{"formula": "Ag4CuIn3", "sg": "P3m1", "case": "(11-20) surface, 6.1 Å film", "xc": "DFT-LDA", "vacuum work function [eV]": 4.31}
{"formula": "cubic copper rhodium oxide CuRh2O4", "sg": "Fd-3m, cubic", "case": "neutral Cu-site vacancy, vs. pure elements, 28 atoms/cell", "xc": "DFT (PBEsol)", "remark": "doubtful", "defect formation enthalpy ΔH_f [eV]": 0.81}
{"formula": "monoclinic Mg-Pd-Zn compound Mg2Pd3Zn4", "sg": "C2/m, monoclinic", "xc": "DFT (PBEsol)", "average volume per atom [Å^3/atom]": 14.6}
{"formula": "cubic Mo-Co-Ir compound Mo6CoIr", "sg": "Pm-3, cubic", "xc": "DFT (PBEsol)", "electronic density of states near the Fermi level (within about 0.4 eV) [states/eV per atom]": 1.099, "spin polarization around the Fermi energy [%]": -7.35, "maximum local spin moment [μ_B]": 1.233, "E_mix (ref. Mo3Ir and Mo3Co, both Pm-3n) [meV/atom]": 5.694}
{"formula": "rhombohedral gallium telluride Ga7Te10", "sg": "R32, rhombohedral", "case": "Li incorporated on the Ga sublattice (site 2 of 3), 1/14 substitution", "xc": "rev-vdW-DF2", "remark": "doubtful: it includes the strain energy of another functional's geometry", "substitution energy [eV]": -0.72}
{"formula": "CuGa2Te4", "sg": "I-42m", "case": "(101) surface, 15.5 Å film", "xc": "PET-OMAD-S (machine-learned potential)", "surface energy [J m-2]": 0.42}
{"formula": "trigonal Pd-Tl compound Pd13Tl9", "sg": "P-3m1, trigonal", "case": "neutral Pd-site vacancy (site 4 of 4), supercell size: 44 atoms, chemical potential limit: Tl-rich", "xc": "PET-OMAD-S (machine-learned potential)", "defect formation enthalpy ΔH_f [eV]": 0.03}
{"formula": "rhombohedral MoV4SSe9", "sg": "R3m, rhombohedral", "case": "neutral Se-site vacancy (site 3 of 9), vs. pure elements, 45 atoms/cell", "xc": "rMS-RPBEl", "remark": "doubtful: it includes the strain energy of another functional's geometry", "defect formation enthalpy ΔH_f [eV]": 0.76}
{"formula": "rhombohedral yttrium lutetium oxide YLuO3", "sg": "R3c, rhombohedral", "xc": "r2SCAN meta-GGA", "ΔH_f [eV/atom]": -3.83}
{"formula": "MnFe4Ni5", "sg": "P4/m", "case": "(101) surface, 8.9 Å film", "xc": "HSE06 hybrid DFT", "calculated E_g [eV]": 0.00}
{"formula": "monoclinic zirconium tin selenide Zr2Sn3Se10", "sg": "C2/m, monoclinic", "xc": "rVV10", "remark": "without LO-TO splitting", "highest-frequency Γ mode without LO–TO splitting [cm⁻¹]": 233}
{"formula": "Pb2CdSn2S5", "sg": "R-3m", "xc": "r2SCAN meta-GGA", "remark": "doubtful", "electron effective mass [m0]": 0.30}